| crystal | symmetry | case | theory | remark | result | experiment |
|---|---|---|---|---|---|---|
| FeBi₂LaO₆ | #146 | at 5 GPa | LAK | - | net spin moment 0.50 μB/atom | - |
| MoTiAu₂O₆ | #123 | - | DFT (PBE) | doubtful | density of electronic states g(E) within roughly 0.2 eV on either side of the Fermi level 0.221 states/eV per atom | - |
| AlLuSc₂O₆ | #187 | at 6 GPa | DFT (PBEsol) | - | V/N 11.5 Å³ per atom | - |
| ZrHfO₄ | #115 | - | revPBE | - | E_form -3.23 eV per atom | - |
| Cu₂NiCo | #156 | - | rSCAN | - | density of electronic states g(E) within roughly 0.2 eV on either side of the Fermi level 0.712 states/eV per atom; avg. Fermi velocity v_F 4.069 10⁵ m/s; spin polarisation of the electronic states near the Fermi level -58.44 %; largest local magnetic moment (spin contribution) 1.980 Bohr magnetons | - |
| zinc-blende AlP | F-43m | - | GFN1-xTB (tight binding) | - | compression modulus 69 GPa | bulk modulus 95 GPa |
| VBi₂MnO₆ | #15 | - | PBE+U | - | net spin moment 0.60 μB/atom | - |
| Ru₃Ag | #221 | - | DFT (PBEsol) | - | net spin moment 0.39 μB/atom | - |
| ZnHg₂Te₃ | #44 | +1% uniaxial strain along [010] | DFT (LDA) | - | strain energy per atom 0.472 meV atom⁻¹; longitudinal stress in uniaxial tension (+) or compression (−) 0.493 GPa | - |
| ZnCd3O4 | P-43m | - | DFT (PBE) | - | a-axis lattice constant 4.994 Å; density 6.221 g/cc; average nearest-neighbor distance 2.089 Å; shortest center-to-vertex distance in the O coordination polyhedron 2.012 Å; longest O–neighbour distance in the first coordination sphere 2.217 Å | - |
| In₅Cl₉ | #167 | +1.2% biaxial strain in the (0001) plane | DFT (PBEsol) | doubtful | hole eff. mass (directional harmonic avg.) 2.988 m_0 | - |
| NbBaO₂S | #123 | - | MACE-MPA-0 (machine-learned potential) | - | V/N 17.4 Å³ per atom | - |
| Al₃GaP₂As₂ | #6 | +2.4% uniaxial strain along [001], other dimensions held | GW (G0W0 from PBE) | - | calculated direct band gap 1.952 eV | - |
| PbZnSeTe | R3m | - | PET-MAD-S 1.6 (machine-learned potential) | - | E_form -0.51 eV per atom | - |
| MoTiSi | #189 | on the lattice of TiCoSi | RPBE | - | density of electronic states g(E) within roughly 0.2 eV on either side of the Fermi level 0.960 states/eV per atom | - |
| HgCdMgSe₃ | #156 | - | PET-OMat-S (machine-learned potential) | - | E_form -0.68 eV per atom | - |
| Zn₄CoTb₄Ge₆ | #36 | - | DFT (PBE) | 4f levels left out | calculated band gap on the k-point mesh, which may exceed the true gap (0 if below 0.1 eV) 0.00 eV | - |
| SnGe₃S₄ | #6 | - | DFT (PBE) | doubtful: it includes the strain energy of another functional's geometry | E_form -0.31 eV per atom | - |
| anatase HfO₂ | - | - | vdW-DF | - | lowest Γ-point phonon frequency excluding acoustic modes (imaginary reported as negative) 105.9 cm^-1 | - |
| H₂ZnO₂ | - | freestanding sheet, +2% biaxial strain in its plane | DFT (PBE) | - | valence band maximum below the vacuum level 3.95 eV | - |
| BiScSb₂Se₂Te₄ | - | freestanding sheet, +1.5% uniaxial strain along a shortest lattice vector | DFT (PBE) | doubtful | valence band maximum below the vacuum level 5.46 eV | - |
| HgCd₄Se₅ | #119 | - | DFT (PBEsol) | without LO-TO splitting | highest Γ-point phonon frequency 194 cm^-1 | - |
| Al₅CoW₂ | #123 | - | EAM (force field) | - | V/N 16.1 Å³ per atom | - |
| MgSnO₂ | - | freestanding sheet, -2% biaxial strain in its plane | DFT (PBE) | - | CBM depth below vacuum 2.92 eV | - |
| MnRu | Pm-3m | - | DFT (PBEsol) | - | net spin moment 1.51 μB/atom | - |
| ZnCuO₂ | #156 | - | MACE-MPA-0 (machine-learned potential) | - | lowest Γ-point phonon frequency excluding acoustic modes (imaginary reported as negative) 35.56 cm^-1 | - |
| VTi₃C₂N₂ | #8 | -3.6% biaxial strain in the (001) plane | PET-MAD-S 1.6 (machine-learned potential) | - | strain energy per atom 47.11 meV atom⁻¹; average in-plane normal stress (+ tensile, − compressive) -23.04 GPa | - |
| W₃NbSe₈ | #187 | - | PBE+D3(BJ) | - | density 8.769 g/cc; average nearest-neighbor distance 2.548 Å; a-axis lattice constant 3.313 Å; cell parameter along the c axis 25.42 Å; average nearest-neighbor distance at the 6-coordinate W site 2.540 Å | - |
| HfZrMo2N4 | Pmm2 | Pmm2 order with 62% unlike pairs | DFT (PBEsol) | - | density of electronic states g(E) within roughly 0.4 eV on either side of the Fermi level 0.337 states/eV per atom; total energy with respect to the Pmm2 configuration with 46% unlike-atom pairs -137.5 meV atom⁻¹ | - |
| ZrN | #194 | -2% uniaxial strain along [1-100] | DFT (PBE) | - | average transverse strain 0.455 % | - |
| LiBiO3 | R-3c | - | DFT (PBEsol) | doubtful | one-third of the trace of the high-frequency dielectric tensor 6.802; directionally averaged long-wavelength refractive index 2.608 | - |
| GaIn₂Sb₃ | #119 | - | DFT (PBEsol) | - | V/N 32.6 Å³ per atom | - |